Computed values

Within r2SCAN, Ti$_{7}$SnNb$_{4}$O$_{26}$ [P2/m] is found to have a magnetic moment of 0.00 μB per atom. Within r2SCAN, ZrC$_{8}$ [P6/mmm] (remark: the magnetic order is undecided) is found to have a magnetic moment of 0.00 μB per atom. Sn$_{3}$O$_{4}$F$_{4}$ [P-1] was studied in r2SCAN+rVV10, where its magnetic moment equals 0.00 μB per atom. NbPd2Pt [Pmn21] was studied in r2SCAN, where its magnetic moment equals 0.00 μB per atom. Within HSE06, double perovskite Ca$_{3}$TeO$_{6}$ is found to have a magnetic moment of 0.00 μB per atom. Within r2SCAN+rVV10, Ge$_{3}$MoTe$_{3}$O$_{2}$F$_{16}$ [P1] is found to have a magnetic moment of 0.00 μB per atom. Within r2SCAN+rVV10, K$_{4}$CuAgBi$_{2}$ [C2/m] is found to have a magnetic moment of 0.00 μB per atom. KNbO$_{3}$ [R-3] was studied in r2SCAN, where its magnetic moment equals 0.00 μB per atom. ordered HgTe$_{0.25}$S$_{0.75}$ [Pmn2$_{1}$] was studied in r2SCAN+rVV10, where its magnetic moment equals 0.00 μB per atom. Zr6Os4Tl3 [I4/mmm] was studied in r2SCAN (remark: the magnetic order is undecided), where its magnetic moment equals 0.02 μB per atom. Tl$_{3}$MgCdTa$_{3}$O$_{14}$ [R-3m] was studied in r2SCAN+rVV10, where its magnetic moment equals 0.00 μB per atom. TmCuO$_{2}$ [R-3m] was studied in r2SCAN (remark: 4f moments left out), where its magnetic moment equals 0.00 μB per atom. CsCu$_{2}$VSe$_{4}$ [Pma2] was studied in r2SCAN, where its magnetic moment equals 0.00 μB per atom. La2Ti2O7 [Cmc21] was studied in r2SCAN+U, where its magnetic moment equals 0.00 μB per atom. AcN [Fm-3m] was studied in r2SCAN+rVV10, where its magnetic moment equals 0.00 μB per atom. Within r2SCAN, Na$_{3}$Mg$_{2}$SbO$_{6}$ [C2/m] is found to have a magnetic moment of 0.00 μB per atom. Within r2SCAN+rVV10, Cs$_{2}$Cd$_{3}$S$_{4}$ [Pnma] is found to have a magnetic moment of 0.00 μB per atom. FeVO4 [Cmcm] was studied in HSE06, where its magnetic moment equals 0.00 μB per atom. Within r2SCAN+rVV10, YCdScTe$_{4}$ [Imma] is found to have a magnetic moment of 0.00 μB per atom. Nb$_{2}$N$_{3}$ [P-4m2] was studied in PBEsol, where its magnetic moment equals 0.00 μB per atom. CsOs$_{12}$Si$_{10}$As$_{2}$ [P4/mmm] was studied in r2SCAN, where its magnetic moment equals 0.00 μB per atom. Within HSE06, CdBe$_{2}$Se$_{3}$ [Cmc2$_{1}$] is found to have a magnetic moment of 0.00 μB per atom. Ge$_{2}$Nb$_{9}$S$_{6}$ [P-62m] was studied in r2SCAN, where its magnetic moment equals 0.00 μB per atom. Within HSE06, Sr2LaH5O [Imm2] is found to have a magnetic moment of 0.00 μB per atom. Ti$_{5}$Ga$_{4}$ [P6$_{3}$/mcm] was studied in r2SCAN (remark: the magnetic order is undecided), where its magnetic moment equals 0.27 μB per atom. Na$_{2}$BaTe$_{2}$ [P-3m1] was studied in r2SCAN, where its magnetic moment equals 0.00 μB per atom. Y$_{5}$Ni$_{2}$Br$_{2}$ [I4/mcm] was studied in r2SCAN, where its magnetic moment equals 0.00 μB per atom. Within r2SCAN, MgCdPtO$_{4}$ [Imma] is found to have a magnetic moment of 0.00 μB per atom. Within r2SCAN, Ti30WMo6N39 [P1] is found to have a magnetic moment of 0.00 μB per atom. Hf12HgTl2Pb4B6Bi3 [P-6m2] was studied in r2SCAN+rVV10, where its magnetic moment equals 0.00 μB per atom. Within r2SCAN+rVV10, MgHf$_{3}$O [Pm-3m] is found to have a magnetic moment of 0.00 μB per atom. TeSe$_{2}$ [P-3m1] was studied in rev-vdW-DF2, where its magnetic moment equals 0.00 μB per atom.